DFT results

Task: estimate the DFT (PBE) result for UMo7 (Im-3m, #229).
Answer: mean atomic volume 16.5 Å^3/atom